Simulation summary

Within DFT-r2SCAN, neutral Zr on the Sc site in tetragonal Sc-Zr-Zn compound ScZr4Zn5 (No. 123) (cell size N_atoms = 40) is found to have an average DOS within approximately ±0.4 eV of the Fermi level of 0.562 states/eV per atom.
A Cr-on-Mn substitution (next to 6 Co and 6 Mn) in trigonal Mn-Fe-Co compound MnFe2Co2 (No. 156) (x_Cr = 16.7%) was studied in GAM (remark: doubtful), where its average DOS within approximately ±0.4 eV of the Fermi level equals 1.295 states/eV per atom, its spin polarisation of the electronic states near the Fermi level equals -41.70 %, its net magnetic moment of the simulation cell (spin only) equals 60.48 Bohr magnetons and its maximum atom-resolved spin moment equals 2.612 Bohr magnetons.
Within HISS, neutral Y on the Mn site in tetragonal yttrium manganese germanide YMn2Ge2 (No. 139) (cell size N_atoms = 25) is found to have an average DOS within approximately ±0.4 eV of the Fermi level of 0.232 states/eV per atom, a spin polarisation of the electronic states near the Fermi level of -23.87 %, a net magnetic moment of the simulation cell (spin only) of 35.02 Bohr magnetons and a maximum atom-resolved spin moment of 4.151 Bohr magnetons.
In substituting for Ti in 1T-TiTe2 (P-3m1) (1 in 9) was studied in LDA (VWN), where its average DOS within approximately ±0.4 eV of the Fermi level equals 0.564 states/eV per atom.
Within HSE12s, a Pt-on-Ge substitution in hexagonal titanium germanide Ti5Ge3 (No. 193) (1 of 12 replaced) is found to have an average DOS within approximately ±0.4 eV of the Fermi level of 0.486 states/eV per atom.
Within vdW-DF-cx, a neutral Ca monovacancy (next to 12 Al, 1 Ca and 3 La) in rhombohedral Ca-La-Al compound Ca3LaAl8 (No. 160) (cell size N_atoms = 48) is found to have an average DOS within approximately ±0.4 eV of the Fermi level of 0.536 states/eV per atom.
monoclinic niobium oxide Nb6O (No. 12) was studied in DFT-PBEsol, where its average DOS within approximately ±0.4 eV of the Fermi level equals 0.696 states/eV per atom.
Within DFT-r2SCAN, an O-on-C substitution in trigonal hafnium zirconium carbide HfZrC (No. 156) (1 of 9 replaced) is found to have an average DOS within approximately ±0.4 eV of the Fermi level of 0.716 states/eV per atom.